Computed values

With r²SCAN on HSE06 geometries, we obtain for the Sr(Hf)–Sr(Hf) complex in o-hafnium oxide [Pca2₁] (charge 0, spin 1, about C1 symmetry) (remark: the electron may be partly the host's own) a total spin population on the Hf atoms of -0.05 electrons, a total spin population on the O atoms of 2.02 electrons and a total spin population on the Sr atoms of 0.03 electrons.